Calculated properties

DFT-r2SCAN predicts that C5 Ti8 in R-3m, rhombohedral has a net magnetic moment μ of 0.00 Bohr magnetons per atom.